Calculations on Cd_Si in beta-Si3N4 [P6_3/m] (charge -2, atom: Si with 4 N at 1.63 to 1.76 Å, 3.0 Å from the defect) with PBEsol ΔSCF on r2SCAN geometries (remark: such values missed their lab check; the frozen core may make Si's shifts 10 to 20% too large) yield a Si 2p core-level binding energy shift from the defect-free crystal of -1.45 eV.

With r2SCAN molecular dynamics, we obtain for one impact of a neutral 25 eV He atom on clean W(100) (incident along the normal, on a line that passes 0.19 Å from W 1.5 Å below the top and 0.21 Å from W 4.7 Å below the top, slab at 0 K, depths below the host's highest atom, negative above it) (remark: one trajectory, not a mean) a kinetic energy of the impinging particle at a simulation time of 0.4 fs of 24.89 eV, a kinetic energy of the impinging particle at a simulation time of 2.3 fs of 24.64 eV, a kinetic energy of the impinging particle at a simulation time of 4.1 fs of 24.03 eV, a kinetic energy of the impinging particle at a simulation time of 6.1 fs of 22.76 eV, a kinetic energy of the impinging particle at a simulation time of 8.1 fs of 20.90 eV and a kinetic energy of the impinging particle at a simulation time of 10.3 fs of 9.60 eV.